1. LaAc3Fe4O12 (space group Pm): PBE+U E_form -2.75 eV atom⁻¹
2. Mn₁₀Na₂₃O₃₆Tb₃ (space group No. 5): r²SCAN+U E_form -2.09 eV atom⁻¹
3. Sr2FeSnO6 (space group I4/m): r²SCAN+U E_form -2.35 eV atom⁻¹
4. Cu₃Sb₄Y₃ (space group No. 220): PBE E_form -0.74 eV atom⁻¹
5. silver(I) nitrate (space group No. 11): r2SCAN E_form -0.29 eV atom⁻¹; vs lab value: AgNO3 (Pbca): formation enthalpy = -124.4 kJ/mol (298 K)
6. F₅KSn (space group No. 123): r2SCAN E_form -2.86 eV atom⁻¹
7. Ge₂KPd (space group No. 166): r²SCAN+rVV10 E_form -0.27 eV atom⁻¹
8. B₆Ca₂Ir₉ (space group No. 166): r2SCAN E_form -0.52 eV atom⁻¹
9. Hg₃Se₄Tl₂ (space group No. 15): r²SCAN+rVV10 E_form -0.33 eV atom⁻¹
10. Br₆CdTh (space group No. 148): r²SCAN+D4 E_form -1.58 eV atom⁻¹
11. Pt8Si3 (space group I4/mmm): r2SCAN E_form -0.65 eV atom⁻¹
12. Li₃S₈Sc₂Zr₂ (space group No. 164): r2SCAN E_form -1.91 eV atom⁻¹
13. In₄Ir (space group No. 229): r2SCAN E_form -0.10 eV atom⁻¹
14. NaTbO2 (space group I41/amd): HSE06 E_form -2.86 eV atom⁻¹
15. B₃CaPt₆ (space group No. 156): r2SCAN E_form -0.52 eV atom⁻¹
16. Al₄La₁₃Ni₂ (space group No. 71): r2SCAN E_form -0.16 eV atom⁻¹
17. Zr6RuZn2 (space group P-62m): r2SCAN E_form -0.25 eV atom⁻¹
18. AlIn₂RhS₆ (space group No. 146): r²SCANh E_form -0.85 eV atom⁻¹
19. Cl₆KVW (space group No. 1): r²SCAN+U+rVV10 E_form -1.50 eV atom⁻¹
20. GeLaRbS₄ (space group No. 4): r²SCAN+rVV10 E_form -1.54 eV atom⁻¹
21. Tl4BaTe3 (space group P4/ncc): r²SCAN+rVV10 E_form -0.78 eV atom⁻¹
22. chalcopyrite-ordered As₂GaIn: r²SCAN+rVV10 E_form -0.39 eV atom⁻¹
23. K₂O₈P₂Zr (space group No. 147): r²SCAN+rVV10 E_form -2.85 eV atom⁻¹
24. LiPt₃Sr₂ (space group No. 166): rev-vdW-DF2 E_form -0.81 eV atom⁻¹
25. ZrTiSi2 (space group Pmc21): r2SCAN E_form -0.84 eV atom⁻¹
26. I₆Pb₂Pd (space group No. 14): r²SCAN+rVV10 E_form -0.55 eV atom⁻¹
27. HgLi₄SmTl₄ (space group No. 83): r2SCAN E_form -0.31 eV atom⁻¹
28. KRb₂Te₄Tl (space group No. 187): r²SCAN+rVV10 E_form -0.80 eV atom⁻¹
29. niobium sesquioxide (space group No. 15): r²SCAN+D4 E_form -2.45 eV atom⁻¹
30. RhScSi₂ (space group No. 63): r2SCAN E_form -0.90 eV atom⁻¹
31. Cs₂F₆LiTl (space group No. 225): HSE06 E_form -2.52 eV atom⁻¹
32. tetragonal ETO: r2SCAN E_form -3.47 eV atom⁻¹